Simulation summary

Within r2SCAN meta-GGA, grain boundary diffusion of Pd along the Σ5 (210)[001] symmetric tilt grain boundary in fcc Cu (remark: this method missed its lab check) is found to have an energy of substitutional Pd above the most favourable Pd configuration there of 0.00 eV, an excess energy of the Pd_Cu–V_Cu defect complex over the most favorable Pd state there of 0.40 eV and an excess energy of interstitial or interstitialcy Pd over the most favorable Pd state there of 0.24 eV.